Computed values

With r2SCAN + T-matrix and Boltzmann transport, we obtain for platinum incorporated on the silicon sublattice (Pt_Si) in zinc blende Ge0.5Si0.5 (ordered cell, neutral defect density 1e20 cm⁻³) (remark: this method missed its lab check; rough, as its electronic state depends on the k-points; the real, disordered material conducts heat much less well; rough, as an atom is too loosely held to be harmonic) a mean phonon-defect scattering rate from the mass change alone (0.5 THz) of 0.055 ns⁻¹, a mean phonon-defect scattering rate from the mass change alone (1 THz) of 1.2 ns⁻¹, a mean phonon-defect scattering rate from the mass change alone (1.5 THz) of 13 ns⁻¹, a mean phonon-defect scattering rate from the mass change alone (2 THz) of 180 ns⁻¹, a mean phonon-defect scattering rate from the mass change alone (3 THz) of 55 ns⁻¹ and a mean phonon-defect scattering rate from the mass change alone (4 THz) of 38 ns⁻¹.
Calculations on the reaction BHCl2* → BCl2* + H* on Mo(111) with harmonic transition-state theory on r2SCAN+rVV10//rev-vdW-DF2 (remark: the same calculation in rev-vdW-DF2 missed its lab check on barriers; further bonds break past the saddle) yield a log10 of the forward rate constant in s⁻¹ (200 °C) of 6.3, a log10 of the forward rate constant in s⁻¹ (300 °C) of 7.4, a log10 of the forward rate constant in s⁻¹ (400 °C) of 8.2, a log10 of the backward rate constant in s⁻¹ (300 °C, per site at unit coverages) of 9.6 and a log10 of the reaction probability per collision from the gas (300 °C) of 0.0.
With PBEsol ΔSCF on r2SCAN+rVV10 geometries, we obtain for an F atom (in C2F3O2; bonded to C; one of 3 alike) of reacted CF3COOH (split into C2F3O2 (on Si) and H (on O)) on surface of dried amorphous SiO2, with exposed Si atoms under strain and 1.4 free OH per square nanometre (surface coverage 0.69 nm⁻²) (remark: not checked against measurements; one small patch, and a learned potential made the glass; the surface is metastable, as it has a lower form; other products may be lower) a core-level F 1s binding-energy shift (relative to F bonded to C in gaseous CF3COOH) of -0.43 eV.
With HSE06 on r2SCAN geometries, we obtain for an O atom (bonded to 2 In and 1 Ga; 2.60 Å from the defect) at an O vacancy holding two H (charge 0; as two H on metals; the missing O was bonded to 2 In and 1 Ga; nearest metals In at 2.0 Å, Ga at 2.0 Å, In at 2.9 Å, Ga at 3.6 Å and Ga at 3.9 Å) in amorphous form of InGaZnO4 (remark: such values missed their lab check; a learned potential made the glass; includes a lasting rearrangement of the glass) a quadrupole coupling C_Q of ¹⁷O of 5.06 MHz.
Calculations on K on Ta's site in amorphous Ta4N5 (mean over sites) with PBEsol on r2SCAN geometries (remark: not checked against measurements; a learned potential made the glass) yield a substitution energy (against bulk K and bulk Ta) of 2.53 eV.
With ωB97M-V/C-PCM//B3LYP-D4, we obtain for the aqueous cleavage of the Si-O bond of Si(OH)-O at a corner of the cage Si4O6, whose other corners bear H (a cluster model of SiO2) by HF2⁻ (associative pathway, 3 additional explicit waters, etchant concentration 1 mol/L) (remark: this method missed its lab check; the change with temperature is unreliable) a log10 of the Eyring rate per bond in s⁻¹ (80 °C, 1 mol/L of etchant) of 6.3.
Calculations on CNH on the Hf/N-terminated (100) surface of HfN with rev-vdW-DF2 (remark: this method missed its lab check; the program warned about an electronic state) yield a formation energy (against CH4(g), NH3(g) and H2(g)) of 1.84 eV.
With r2SCAN+rVV10, we obtain for Pca2₁ HfO2 with 9.38% Ba on cation sites, compensated by vacancies on 4.69% of O sites (zero stress, single Hf29Ba3O61 SQS, lowest-energy unconstrained switching path found, 32 f.u. reversed) (remark: not checked against measurements; a more distorted form of the stress-free polar phase is lower) a switching barrier of 4.1 meV per formula unit.
With r2SCAN-D4//ωB97X-D3(BJ), we obtain for the gas-phase dissociative ionization e⁻ + YMe2(OH) → YMe(OH) + CH3⁺ + 2 e⁻ (remark: not checked against measurements) a thermochemical threshold energy at 0 K of 12.67 eV.
With PBEsol on r2SCAN+rVV10 geometries, we obtain for a (100)-oriented tetragonal HfO2 film (P42/nmc) sandwiched between short-circuited silicon-terminated CoSi2(001) electrodes (8 cation planes thick, clamped to the polar phase's lattice, pseudocubic indices, fourfold axis in the plane along the polar phase's long axis, fluorite-type CoSi2 strained to fit the film, abrupt single-domain model) (remark: not checked against measurements; the electrode is strained by up to 5.6%; the film's middle turned polar) an out-of-plane electric field in the film (magnitude) of 0.0 MV/cm.
With r2SCAN+rVV10, we obtain for a surface Rh atom (bonded to 2 H and 9 Rh; 0.1 Å above the adsorbate-free surface's top heavy atom; one of 6 alike) beside reacted trisilylamine (split into H3NSi3 (on Rh) and 6 × H (on Rh)) on pristine rhodium (111) substrate (surface coverage 1.01 nm⁻²) (remark: other products may be lower) a bond length Rh-H of 1.88 Å, a shortest bond length Rh-Rh of 2.64 Å and a longest bond length Rh-Rh of 2.70 Å.
With r2SCAN+rVV10, we obtain for a freestanding (112)-oriented tetragonal HfO2 (P42/nmc) thin film with a thickness of 8 cation layers (indexed with a = 3.6 Å, b = 3.6 Å, c = 5.2 Å, clean slab biaxially strained by +1.5%) (remark: not checked against measurements; it may have no barrier to the lower form; only metastable) a mean bond length of O bound to 2 cations (at the face with the higher vacuum level) of 1.97 Å, a mean Bader charge of O bound to 2 cations (at the face with the higher vacuum level) of -1.24 e, a mean bond length of O bound to 3 cations (at the face with the higher vacuum level) of 2.14 Å and a mean Bader charge of O bound to 3 cations (at the face with the higher vacuum level) of -1.33 e.
With LAK, we obtain for interstitial B in a stack of amorphous SiO2 between Ru(0001) electrodes with 1.1 more O per nm² (distance to the outermost electrode plane 1.4 Å, interface 1, sheet density 10.5×10¹³ cm⁻²) (remark: one site in one model) a number of Bader electrons that the electrode gains from the defect of 0.52 and a Bader charge of the B atom of 0.79 e.
Calculations on an O atom (bonded to 4 In; to 3 In without the defect; 3.40 Å from the defect) at interstitial H (charge -1; as a hydroxyl; nearest metals Zn at 2.3 Å, Zn at 2.5 Å, In at 2.7 Å, In at 2.9 Å and In at 2.9 Å) in amorphous In-Zn oxide (In:Zn = 2:1) with r²SCAN (remark: such values missed their lab check; a learned potential made the glass; it may ionize in a larger cell; metals trap two of the electrons, and in HSE06 such forms are almost never as stable as charge +1; includes a lasting rearrangement of the glass) yield a quadrupole coupling C_Q of ¹⁷O of 3.88 MHz and a field-gradient asymmetry η of 0.39.
With HSE06-D3(BJ)//r2SCAN+rVV10, we obtain for the reaction Cl* + H* → HCl(g) (recombinative desorption) at neighbouring atoms of two dimers in one row (Si-Cl and Si-H) on Si(001)-(2×1):H with one As atom immediately below the reaction site, which is itself not part of the H coverage (2.36 nm² supercell) (remark: r2SCAN+rVV10 missed its lab check on barriers) a reverse barrier (from the adsorbed products) of 0.16 eV.
Calculations on an interstitial In solute atom in hydrogenated amorphous silicon carbonitride SiCN:H (39% H) (q = +3 e, Fermi level in mid-gap, arithmetic mean over the global-minimum sites of the cells) with r2SCAN+rVV10 on r2SCAN geometries (remark: not checked against measurements; the glass is a bond-switching model) yield a solution energy (against bulk In) of 6.43 eV and a solution energy (against a free In atom) of 3.79 eV.
Calculations on the gas-phase dissociative electron attachment e⁻ + SiClBrI → SiClI⁻ + Br with CCSD(T)//ωB97X-D3(BJ) (remark: not checked against measurements) yield a thermochemical threshold energy at 0 K of 0.63 eV.
Calculations on Sb on Se's site in cristobalite-like GeSe2 in I-42d with G₀W₀@r2SCAN + r2SCAN+rVV10 relaxation energies (remark: not converged with the cell's size; not checked against measurements) yield a transition level above valence band (+1/0) of 0.93 eV and a transition level above valence band (0/-1) of 1.78 eV.
Calculations on the gas-phase reaction HN(CH3)2 + Si(OH)(OSiH3)3 → H2O + Si(OSiH3)3(N(CH3)2) (second reactant: a molecular model of a lone silanol; surface modeled: silica) with ωB97X-D3(BJ) yield a transition-state entropy at 298 K and 1 bar (relative to the separated reactants, singlet path, step 2 of 2) of -228.3 J/(mol K) and a zero-point contribution to the transition-state enthalpy (relative to the separated reactants, singlet path, step 2 of 2) of 3.3 kJ/mol.
With harmonic transition-state theory on rev-vdW-DF2, we obtain for SiFN(CH3)2* dissociation to N(CH3)2* + SiF* on Mo3Si(110)-Si (remark: this method missed its lab check on barriers) a log10 of the forward rate constant in s⁻¹ (200 °C) of 6.1, a log10 of the forward rate constant in s⁻¹ (300 °C) of 7.5, a log10 of the forward rate constant in s⁻¹ (400 °C) of 8.5 and a log10 of the backward rate constant in s⁻¹ (300 °C, per site at unit coverages) of 10.2.
Calculations on C at the Σ9 (114)[1-10] symmetric tilt grain boundary in bcc W (most stable site, one solute atom per 0.85 nm²) with r²SCAN yield a shortest C-W distance from the solute of 2.19 Å, a Bader charge of the C solute of -1.65 e and a Voronoi volume of the C solute of 10.4 Å³.
With TASK on r2SCAN geometries, we obtain for GaAs (F-43m) with Si on 1.56% of the Ga sites (3.4×10²⁰ cm⁻³) (periodic array of neutral dopants, at the undoped r2SCAN lattice, no spin-orbit coupling) (remark: not checked against measurements) a Fermi level above the conduction band edge (undoped host with as many electrons in rigid bands) of 0.539 eV and a density of states at the Fermi level (undoped host with as many electrons in rigid bands) of 2.5e+21 per eV per cm³.
With r²SCAN, we obtain for interstitial H in amorphous In-Ga-Zn oxide (In:Ga:Zn = 5:1:6) (mean over samples, Fermi level at the conduction band minimum, against ½H2) (remark: a learned potential made the glass; not checked against measurements) a formation energy at the most stable site (charge +1) of -1.35 eV and a formation energy at the most stable site (charge -1, counting only the hydride at -1) of 0.89 eV.
With r2SCAN-D4/SMD//B3LYP-D4, we obtain for the attack of two HF molecules in water that cleaves the Ge–O bond of Ge(OH)3-OGe(OH)3 (a molecular model of GeO2) (associative mechanism, 3 additional explicit waters, preformed etchant complex at 1 mol/L) (remark: this method missed its lab check) a Gibbs energy barrier at 25 °C (largest rise from the reactants or any minimum reached first) of 20.5 kJ/mol and a log10 of the Eyring rate per bond in s⁻¹ (25 °C, 1 mol/L of preassociated etchant) of 9.2.
With PBEsol on HSE06 geometries, we obtain for a defect pair of a silicon-site vacancy and an oxygen antisite on the nitrogen site (V_Si–O_N) in sinoite (N2OSi2) (charge 0, spin 1/2, about C1 symmetry, nucleus: N with 1 N at 1.39 Å and 2 Si at 1.79 to 1.89 Å, 1.39 Å from the atom with the most spin) an isotropic ¹⁴N hyperfine coupling a of 8.68 MHz, an axial ¹⁴N hyperfine coupling b (A∥ = a + 2b) of 16.6 MHz, a quadrupole coupling eQVzz/h of ¹⁴N of 4.17 MHz and a net spin on the atom (in its Voronoi cell) of 0.327 electrons.
Calculations on the gas-phase ion-pair formation e⁻ + Ir(SiH3)(CO) → Ir(SiH3)⁻ + CO⁺ + e⁻ with ωB97M-V//ωB97X-D3(BJ) (remark: not checked against measurements) yield a thermochemical threshold energy at 0 K of 14.61 eV.
Calculations on B at the (221)[1-10] Σ9 STGB of fcc Cu (at interstitial sites, 5.21 atoms nm⁻² of solute) with LAK + Landauer transport (remark: the same calculation in r2SCAN missed its lab check on pure metals' clean boundaries; may not be converged) yield a specific resistance added to the clean boundary's of 0.073 fΩ m², a specific resistance of 0.328 fΩ m², a mean electron reflection probability of 27.1 % and a Landauer conductance per area of 0.8285 ×10¹⁵ S/m².
With PBEsol ΔSCF on r2SCAN+rVV10 geometries, we obtain for a Hf atom (in Cl3Hf; bonded to 3 Cl, and to 2 O of the surface) of the adsorbed product of the step HfCl4 → HfCl3* + Cl* on pristine bixbyite-type In2O3(111) (surface coverage 0.56 nm⁻²) (remark: its lab check passed, but had no case like this; its calibration, in a metal, may not carry over; the product may have lower forms; less sure for a transition metal in a compound) a core-level Hf 4f7/2 binding energy (from the vacuum level of the adsorbate-free surface, calibrated to one measured line) of 21.29 eV.
With HISS, we obtain for lithium incorporated on the zirconium sublattice (Li_Zr) in baddeleyite (O2Zr) (spin magnetic moments of 0 and 1 μB in charge states -1 and -2, respectively) (remark: one charge is never the lowest (negative U); one vibration describes it poorly; such values missed their lab check) an effective phonon energy (charge -1, along the -1/-2 configuration coordinate) of 109 meV and an effective phonon energy (charge -2, along the -1/-2 configuration coordinate) of 40 meV.
With ωB97M-V/SMD//B3LYP-D4, we obtain for the aqueous cleavage of the B-N bond of B(OH)2-NHB(NH2)2 (a cluster model of boron nitride) by H3PO4 (associative pathway, 3 additional explicit waters, etchant concentration 1 mol/L) (remark: this method missed its lab check) a Gibbs energy of the product complex relative to the separated reactants (25 °C) of -28.2 kJ/mol.
With HSE06 ΔSCF on r2SCAN geometries, we obtain for a defect pair of substitutional antimony and substitutional carbon (Sb_Si–C_Si) in Si-I (charge -1, atom: Sb with 3 Si at 2.56 to 2.57 Å and 1 C at 2.94 Å, part of the defect) (remark: such values missed their lab check, which had only other elements; one k-point can split like atoms by about 0.3 eV) a core-level Sb 3d binding-energy shift (relative to Sb on Si's site at charge +1) of -1.49 eV.
Calculations on the aqueous oxidation of the Si-Si bond of SiH(OH)-Si on an edge of a ten-atom cage cut from silicon and capped with H, as on a (100) face (a cluster model of silicon) by peracetic acid (with 3 extra water molecules treated explicitly, 1 mol L⁻¹ etchant, oxidation via a multistep mechanism) with LC-ωPBE-D3(BJ)/SMD//B3LYP-D4 (remark: this method missed its lab check) yield a Gibbs energy of the reactant complex relative to the separated reactants (25 °C) of 12.7 kJ/mol, a Gibbs energy of the first transition state relative to the separated reactants (Si-O forms and 3 H transfers, 25 °C) of 77.9 kJ/mol, a Gibbs energy of the intermediate relative to the separated reactants (adduct, 25 °C) of 39.3 kJ/mol, a Gibbs energy of the second transition state relative to the separated reactants (2 Si-O bonds form, Si-Si breaks and O-O breaks, 25 °C) of 99.5 kJ/mol and a Gibbs energy of the product complex relative to the separated reactants (25 °C) of -482.3 kJ/mol.